Sm2Rh17 [R-3m] by DFT-PBE => volume 16.1 Å³/atom